Simulation summary

Experimentally, unstrained GaInO3 (β-Ga2O3 type, C2/m) has a band gap of 3.3 eV (approximate). Calculations on GaInO3 (R32) (-1.5% uniaxial strain along [0001]) with HSE06@PBE yield a calculated direct band gap of 3.455 eV. Calculations on ordered ZnS0.5Se0.5 (P3m1, No. 156) with PW91 yield a calculated direct band gap of 1.425 eV. Calculations on SnZrO3 (Pm-3m) (on the lattice of PbZrO3) with HSE06@PBE yield a calculated direct band gap of 2.723 eV. With PBE0, we obtain for tetragonal PbTiO3 (P4mm) (-2% biaxial strain in the (110) plane) a calculated direct band gap of 4.567 eV. Calculations on Cd4SeS3 (P-43m) with PBEsol+D3(BJ) yield a calculated direct band gap of 0.764 eV. Calculations on CaSnF6 (R-3) with HSE06@PBE yield a calculated direct band gap of 7.728 eV. Calculations on GeTiO4 (P-4m2, No. 115) with PBE yield a calculated direct band gap of 1.914 eV. With HSE06+D3(BJ), we obtain for TaNbO5 (Pm, No. 6) a calculated direct band gap of 3.785 eV.